NbTaV<sub>2</sub>C<sub>4</sub> (space group P4/mmm)
functional: GGA-PBEsol
density ρ: 8.790 g/cm³
mean distance to the closest neighbouring atom: 2.142 Å
lattice parameter along the a axis: 3.052 Å
lattice parameter c: 8.594 Å
mean bond length between the V site and its 6 nearest neighbours: 2.155 Å

HfSiO (space group P4/nmm)
functional: GGA-PBEsol
density ρ: 9.696 g/cm³
mean distance to the closest neighbouring atom: 2.207 Å
lattice parameter along the a axis: 3.262 Å
lattice parameter c: 7.163 Å
mean bond length between the O site and its 5 nearest neighbours: 2.336 Å

TiAg3 (space group P4/mmm)
functional: MACE-MPA-0 (machine-learned potential)
atomic volume: 17.7 Å^3/atom

MoHfN<sub>2</sub> (space group P-6m2)
functional: WC
atomic volume: 10.7 Å^3/atom